formula & space group & system & functional & remark & result \\
\hline
a single In adatom on bare InAs(110) & - & - & rev-vdW-DF2 & the same calculation in r2SCAN+rVV10 missed its lab check on barriers & hopping diffusion barrier in the easiest direction 0.169 eV; hopping diffusion barrier in the second easiest direction 0.513 eV \\
MgF⁻ + NH$_{2}$ channel of dissociative attachment to MgF(NH$_{2}$) in the gas phase & - & - & CCSD(T)//ωB97X-D3(BJ) & not checked against measurements & thermochemical threshold energy at 0 K 2.19 eV \\
reaction Mo((CH3)3CN)2* → Mo(CH3C(CH2)(CH3)N)((CH3)3CN)* + H* on Si-terminated tetragonal MoSi2(112) & - & - & optB88-vdW//rev-vdW-DF2 & this method puts whole depositions too far uphill & reaction energy (each species adsorbed separately) -0.54 eV \\
polar Pca2₁ phase of ZrO$_{2}$ with 3.12 cat.% Sr and compensating vacancies on 1.56% of O sites & - & ε = 0% (biaxial), (001) film, Zr$_{31}$SrO$_{63}$ SQS supercell, uniform P reversal, oxygen moving across the cation planes via a Pbcm structure & r2SCAN+rVV10 & - & mean travel of the anions relative to the cations 0.693 Å; effective charge of an anion over its travel -2.01 e \\
Ge:Bi (Fd-3m, [Bi] = 2.0×10²⁰ cm⁻³, 0.463% of Ge sites) & - & neutral dopants in a periodic supercell, undoped r2SCAN lattice parameters, without SOC, CBM taken at L & r2SCAN & not checked against measurements; the sampled k-points may miss some valleys & Fermi level above the conduction band edge (undoped host with as many electrons in jellium) 0.211 eV \\
wurtzite AlN with Lu on 33.3% of the cation sites & - & stress-free, one quasi-random Al32Lu16N48 cell, single domain & r2SCAN & not checked against measurements & elastic constant C11 283 GPa; elastic constant C12 135 GPa; elastic constant C13 125 GPa; elastic constant C33 229 GPa; elastic constant C44 89 GPa \\
the aqueous reaction H2O + Si(OH)3(OBF(OH)) → BF(OH)2 + Si(OH)4 & - & undissociated molecules at 1 mol/L in pure water, no explicit solvent & r2SCAN-D4/SMD//B3LYP-D4 & checked against only a few measurements & Gibbs energy of reaction at 25 °C -11.1 kJ/mol \\
YPd & Cmcm & r2SCAN structure, axes a < c < b & r2SCAN & - & ballistic conductance per area (across the (001) plane) 0.739 ×10¹⁵ S/m²; ballistic conductance per area (across the (100) plane) 0.565 ×10¹⁵ S/m²; ballistic conductance per area (across the (010) plane) 0.405 ×10¹⁵ S/m²; ballistic conductance per area (across the (110) plane) 0.569 ×10¹⁵ S/m²; ballistic conductance per area (across the (101) plane) 0.687 ×10¹⁵ S/m²; ballistic conductance per area (across the (011) plane) 0.695 ×10¹⁵ S/m² \\
amorphous InGaZnO4 (cooled at 270 K/ps) & - & O atom (bonded to 2 Ga and 1 Zn at 1.83 to 1.92 Å), defect-free, quenched sample 3 & HSE06 on r2SCAN geometries & such values missed their lab check; a learned potential made the glass & quadrupole coupling C_Q of ¹⁷O 5.76 MHz \\
a-TiO$_{2}$ with an OH site density of 4.1 sites/nm² & - & reaction C2H3O2* + H2 → AcOH + H* at a full inhibitor layer of acetic acid (bound by AcOH + OH* → C2H3O2* + H2O; 4.1 per nm²), surface cell area 1.46 nm², p = 10 Pa & transition-state theory on ωB97M-V//r2SCAN+rVV10 & r2SCAN+rVV10 missed its lab check on layers' densities and losses; one patch of a glass that a learned potential made & Arrhenius activation energy of desorption of the gaseous product (250 °C) 0.94 eV; log10 of the rate constant of desorption of the gaseous product in s⁻¹ (250 °C) 9.2 \\
gas-phase ion-pair formation e⁻ + Ti(NMe2)2(OH) → Ti(NMe2)(OH)⁺ + NMe2⁻ + e⁻ & - & - & r2SCAN-D4//ωB97X-D3(BJ) & not checked against measurements & thermochemical threshold energy at 0 K 9.20 eV \\
product complex of the gas-phase protolysis CoCp(CO)2 + HCl → CoCl(CO)2 + CpH & - & singlet state & PBE0-D3(BJ)//ωB97X-D3(BJ) & not checked against measurements & enthalpy at 298 K relative to the separated reactants 18.8 kJ/mol \\
a-HfO$_{2}$ with 6.7 F/nm² & - & top Hf atom (originally bonded to 5 F and 1 O) carrying 2 NH3, cell area 1.19 nm² & r2SCAN+rVV10 & a state may be metastable; one patch of a glass that a learned potential made; the surface is metastable, as it has a lower form & Bader charge of the Hf atom 2.75 e; total Bader charge of the ligands 0.21 e; outward displacement of the Hf atom -0.19 Å; length of the Hf atom's shortest bond to the surface 2.02 Å; number of the Hf atom's remaining bonds to the surface 4 \\
PdBi & Cmc21 & r2SCAN structure, axes b < a < c & LAK & - & ballistic conductance per area (across the (001) plane) 0.483 ×10¹⁵ S/m²; ballistic conductance per area (across the (100) plane) 0.503 ×10¹⁵ S/m²; ballistic conductance per area (across the (010) plane) 0.497 ×10¹⁵ S/m²; ballistic conductance per area (across the (110) plane) 0.530 ×10¹⁵ S/m²; ballistic conductance per area (across the (101) plane) 0.495 ×10¹⁵ S/m²; ballistic conductance per area (across the (011) plane) 0.510 ×10¹⁵ S/m² \\
electron-induced dipolar dissociation of gaseous TeH(NCO) into H⁻ and Te(NCO)⁺ & - & - & CCSD(T)//ωB97X-D3(BJ) & not checked against measurements & thermochemical threshold energy at 0 K 10.60 eV \\
bare Pd(111) & - & reaction MoO2Cl2 → MoO2Cl* + Cl* (dissociative adsorption), 1.05 nm² cell & RPBE//r2SCAN+rVV10 & not checked against measurements; its electronic state is in doubt & adsorption energy before reaction (negative if bound) 0.32 eV; reaction energy (from the separated reactants to the product) -0.01 eV; reaction energy (from the separated reactants to the product, at the best site found) -0.14 eV \\
bare W(110) & - & C atom (in C5H15N2Si; bonded to 3 H and N; one of 4 alike) of reacted SiMe2(NMe2)2 (split into C5H15N2Si (on W) and CH3 (on W)), coverage 0.88 per nm² & r2SCAN on r2SCAN+rVV10 geometries & other products may be lower; the hole is probably overscreened in this small cell; a charge-transfer final state, so the main line may lie higher & Bader charge of C (with the core hole, counting its charge) -0.75 e; adsorbate's gain of Bader electrons with the core hole (which overstates the charge transfer) 0.62 \\
uncovered (111) face of iridium & - & C atom (bonded to 2 H and 2 C; one of 2 alike) of intact adsorbed (1,3-cyclohexadiene)(methylcyclopentadienyl)iridium, surface concentration Γ = 0.98 nm⁻² & r2SCAN ΔSCF on r2SCAN+rVV10 geometries & not checked against measurements; partly dissociated, with a bond stretched by over 18%; the hole is probably overscreened in this small cell; a charge-transfer final state, so the main line may lie higher & core-level C 1s binding-energy shift (relative to C bonded to 2 H and 2 C in gaseous Ir(MeCp)(chd), after adding the adsorbate-free surface's work function) 1.15 eV; final-state (screening) part of the C 1s shift (relative to C bonded to 2 H and 2 C in gaseous Ir(MeCp)(chd), after adding the adsorbate-free surface's work function) -1.51 eV \\
aqueous reaction CH3C(O)OOH + H16OSi10 (SMILES O[SiH]1[SiH]2[SiH2][SiH]3[SiH2][SiH]([SiH2]2)[SiH2][SiH]1[SiH2]3) → CH3COOH + H16O2Si10 (SMILES O[SiH]1O[SiH]2[SiH2][SiH]3[SiH2][SiH]([SiH2]2)[SiH2][SiH]1[SiH2]3) & - & undissociated solutes at 1 mol L⁻¹ in pure water, no explicit solvent molecules & LC-ωPBE-D3(BJ)/SMD//B3LYP-D4 & checked against only a few measurements & Gibbs energy of reaction at 25 °C -491.8 kJ/mol \\
RhAl & Pm-3m & free-standing 1.05 nm thick (110) film, 5 atomic layers, with 8 F atoms/nm² adsorbed in an ordered layer on the top face, 300 K, current along [001] & r2SCAN & not checked against measurements & ballistic conductance per width 8.06 G₀/nm; ballistic conductance per cross-sectional area 0.593 ×10¹⁵ S/m²; ratio to the bulk's ballistic conductance per area 1.27; ratio to the bulk's conductivity (at the same constant relaxation time) 0.890; ratio to the clean film's ballistic conductance (along the same crystal direction) 0.893 \\
beta-Si$_{3}$N$_{4}$ (0001) surface, 6.0 NH$_{2}$/nm² + 6.0 NH/nm² & - & reaction N-H* + SiMe3(NMe2) → N-SiMe2(NMe2)* + CH4 (first ligand exchange), surface supercell of 1.50 nm² & HSE06-D3(BJ)//r2SCAN+rVV10 & not checked against measurements & adsorption energy before reaction (negative if bound) -0.62 eV; reaction energy (from the separated reactants to the separated products) -1.19 eV; reaction energy (from the separated reactants to the separated products, at the best site found) -1.25 eV; reaction energy (from the separated reactants to the adsorbed products, before desorption) -1.23 eV; desorption energy of the gaseous product 0.04 eV \\
T-phase (P42/nmc) Hf$_{0.5}$Zr$_{0.5}$O$_{2}$ (001) film with 3 layers of metal ions and vacuum on both sides & - & Miller indices referred to a 3.6 × 3.6 × 5.2 Å cell, alternating Hf and Zr planes, clean surface & r2SCAN+rVV10 & not checked against measurements & surface energy (mean of both faces) 1.6 J/m2; energy relative to the bulk monoclinic (P21/c) phase 974.6 meV per cation; energy of the crystal that it was cut from relative to the bulk monoclinic (P21/c) phase 94.5 meV per cation; magnitude of the difference between its faces' vacuum levels 0.01 eV \\
amorphous 2:1:3 indium-gallium-zinc oxide & - & O atom (bonded to 2 In, 1 Ga and 1 Zn; 3.08 Å from the defect) at interstitial H (charge -1; as a hydroxyl; nearest metals Zn at 2.4 Å, Ga at 2.5 Å, In at 2.7 Å, In at 2.7 Å and In at 2.7 Å) & r2SCAN & such values missed their lab check; a learned potential made the glass; metals trap two of the electrons, and in HSE06 such forms are almost never as stable as charge +1; includes a lasting rearrangement of the glass & quadrupole coupling C_Q of ¹⁷O -2.23 MHz; field-gradient asymmetry η 0.32 \\
elementary step cyclo[C(CH)CHCHCHCHCH]* + O* -> cyclo[C(C)CHCHCHCHCH]* + OH* on the Mo(110) surface & - & - & r2SCAN+rVV10//rev-vdW-DF2 & not checked against measurements & reaction energy (each species adsorbed separately) 0.87 eV \\
amorphous Al$_{2}$O$_{3}$ (7.2 OH/nm²) after the reaction O-H* + Ru(PhEt)(Et-chd) → O-Ru(PhEt)(Et-chd·H)* & - & reaction Ru(PhEt)(Et-chd·H)* + H2 → RuH(PhEt)* + Et-chd·H2, supercell area of 1.11 nm² & ωB97M-V//r2SCAN+rVV10 & not checked against measurements; one patch of a glass that a learned potential made; the slab has a lower form & reaction energy (from the separated reactants to the adsorbed products) -1.28 eV; reaction energy (from the separated reactants to the separated products) -1.25 eV; desorption energy of the gaseous product 0.02 eV \\
Ga$_{2}$O$_{3}$ with an amorphous structure & - & Ga atom (neighbours O at 1.83, 1.87, 1.87 and 1.88 Å; nearest metal Ga at 2.97 Å; 4.08 Å from the defect) at an O vacancy holding one H (charge 0; as H on metal; the missing O was bonded to 3 Ga; nearest metals Ga at 2.2 Å, Ga at 2.4 Å, Ga at 2.6 Å, Ga at 3.1 Å and Ga at 3.3 Å) & r2SCAN & not checked against measurements; a learned potential made the glass; this method's Ga and In couplings were 30 to 70% too small in two measured radicals; the isotropic part lacks core polarization; this form is never the stable one in HSE06 & isotropic ⁶⁹Ga hyperfine coupling 41.4 MHz; principal ⁶⁹Ga hyperfine value (smallest in size) 38.8 MHz; principal ⁶⁹Ga hyperfine value (middle in size) 39.1 MHz; principal ⁶⁹Ga hyperfine value (largest in size) 46.2 MHz \\
hydroxylated α-cristobalite SiO$_{2}$(101) with 4.9 single silanols per nm² & - & reaction O-H* + W(NtBu)2(NMe2)2 → O-W(NtBu)2(NMe2)* + HNMe2 (first ligand exchange), surface supercell of 1.63 nm² & transition-state theory on HSE06-D3(BJ)//r2SCAN+rVV10 & r2SCAN+rVV10 missed its lab check on barriers & log10 of the rate constant of crossing the barrier in s⁻¹ (from the adsorbed state, 100 °C) 11.3; log10 of the rate constant of crossing the barrier in s⁻¹ (from the adsorbed state, 200 °C) 11.7; log10 of the rate constant of crossing the barrier in s⁻¹ (from the adsorbed state, 300 °C) 11.9; log10 of the rate constant of crossing the barrier in s⁻¹ (from the adsorbed state, 400 °C) 12.1 \\
perovskite SrTiO3 with 1 Sc for Ti and 1 interstitial H in 4 formula units & - & lowest arrangement found, stress-free, space group P1 & HSE06 on r2SCAN+rVV10 geometries & not checked against measurements & computed band gap 3.5 eV \\
Br adatom on Cl-terminated Si(100)(2×1), both atoms of each dimer bearing one Cl & - & at an adsorbate coverage of 0.85 per square nanometre & RPBE-D3//r2SCAN+rVV10 & not checked against measurements; a bond of the surface opens & adsorption energy (negative if bound) -0.67 eV; adsorption energy (against half a free Br2 molecule) 0.45 eV \\
EtSH adsorbed on a free monolayer of WSe2 & - & adsorbed without dissociation, 0.66/nm² & r2SCAN+rVV10 & - & deformation energy of the surface 0.00 eV; deformation energy of the adsorbate 0.00 eV; interaction energy of the deformed adsorbate and surface -0.33 eV; nonlocal dispersion term of the adsorption energy -0.23 eV \\
surface decomposition of CH$_{2}$N* to CH$_{2}$* + N* on the Si termination of Mo$_{5}$Si$_{3}$(110) & - & - & RPBE//rev-vdW-DF2 & not checked against measurements & reaction energy (each species adsorbed separately) -0.30 eV \\
reaction Ru(chd)(CO)3* → Ru(cyclo[CH2CHCHCHCHCH])(CO)3* + H* on Al-terminated RuAl(100) & - & chd: 1,3-cyclohexadiene & harmonic transition-state theory on r2SCAN+rVV10//rev-vdW-DF2 & the same calculation in rev-vdW-DF2 missed its lab check on barriers; the barrier may be too low, as DFT didn't follow the whole path & log10 of the backward rate constant in s⁻¹ (300 °C, per site at unit coverages) 4.9; log10 of the reaction probability per collision from the gas (300 °C) -0.4 \\